crystal  space group  system  method  remark  result
ordered Al0.4Ga0.6N  R3m  -  DFT-PBEsol  -  mh* (harmonic average over directions) 0.535 m₀
NaBaLaTeO6  F-43m  -  r2SCAN+D4  doubtful  mh* (harmonic average over directions) 1.463 m₀
PbGeSSe  Pmc21  -1% biaxial strain in the (010) plane  DFT (LDA)  -  mh* (harmonic average over directions) 0.382 m₀
O6PbSnSrZr  P4/mmm  -  DFT-PBEsol  -  mh* (harmonic average over directions) 1.473 m₀
BaCl6Sr2  P-6  -1.5% (0001) biaxial strain  BLYP  doubtful  mh* (harmonic average over directions) 1.354 m₀
AlBi3O6  Cm  -  DFT-PBE  doubtful  mh* (harmonic average over directions) 0.902 m₀
Cu2WS2Se2  -  sheet, -1.6% biaxial strain in its plane  PW91  -  mh* (harmonic average over directions) 0.503 m₀
ScInTiSiO7  P1  on the lattice of ScInGeSiO7  DFT-PBEsol  -  mh* (harmonic average over directions) 1.732 m₀
ordered MoS1.5Se0.5  P3m1  under uniaxial strain of +3.6% in the [1-100] direction, other dimensions fixed  GFN1-xTB (tight binding)  doubtful: it relaxed to a cell whose proportions differ from the given one's by over 8%  mh* (harmonic average over directions) 1.248 m₀; ΔE vs. the undeformed cell 9.902 meV/atom; σ_uniaxial (tensile > 0) 4.561 GPa
F6InKNa2  Fm-3m  -  DFT-PBEsol  doubtful  mh* (harmonic average over directions) 1.905 m₀
ordered Cd0.25Zn0.75Te  Cm  -2.25% (001) biaxial strain  RPBE  -  mh* (harmonic average over directions) 0.195 m₀; ΔE vs. the undeformed cell 6.732 meV/atom; average in-plane stress (σxx + σyy)/2 (tensile > 0) -1.467 GPa
Ba2O12Ti3Zr2  R-3  -  DFT-PBEsol  doubtful  mh* (harmonic average over directions) 2.337 m₀
ordered Ga0.5Al0.5As0.875Sb0.125  Pm  uniaxial strain ε = -1% along [001]  DFT-PBEsol  -  mh* (harmonic average over directions) 0.137 m₀; ΔE vs. the undeformed cell 0.913 meV/atom; σ_uniaxial (tensile > 0) -1.184 GPa
CuAu-ordered GaP0.5As0.5  -  +1.6% (001) biaxial strain  DFT-PBE  -  mh* (harmonic average over directions) 0.099 m₀; ΔE vs. the undeformed cell 3.885 meV/atom; average in-plane stress (σxx + σyy)/2 (tensile > 0) 1.817 GPa
Al5As6In2P  Cm  +1.8% shear, axes [100] and [010]  DFT (r2SCAN)  -  mh* (harmonic average over directions) 0.265 m₀; ΔE vs. the undeformed cell 0.786 meV/atom; shearing stress 0.583 GPa
Ca2NbO6Y  Cc  -  DFT-PBE  doubtful  mh* (harmonic average over directions) 4.208 m₀
CaCO3  Pnma  -  DFT-PBE  doubtful  mh* (harmonic average over directions) 2.867 m₀
Pb3Sn2Se2Te3  I4mm  +1.5% uniaxial strain along [110]  DFT (r2SCAN)  -  mh* (harmonic average over directions) 0.135 m₀
AlGaO3  R-3  uniaxial strain ε = -1.2% along [0001]  DFT-PBE  -  mh* (harmonic average over directions) 1.650 m₀; ΔE vs. the undeformed cell 1.570 meV/atom; σ_uniaxial (tensile > 0) -4.048 GPa
CdZn3SSe3  R3m  -  revTPSS  -  mh* (harmonic average over directions) 0.281 m₀
Cs2Pt3S2Se2  Fmm2  +3% uniaxial strain along [100], other dimensions held  DFT (LDA)  -  mh* (harmonic average over directions) 1.122 m₀
AlNbO4  P-4m2  -  DFT (r2SCAN)  doubtful  mh* (harmonic average over directions) 1.073 m₀
Cs2RbTaS8  I-42m  -  DFT-PBE  -  mh* (harmonic average over directions) 1.457 m₀
Mg6O7Zn  R-3m  -  DFT-PBE  -  mh* (harmonic average over directions) 1.508 m₀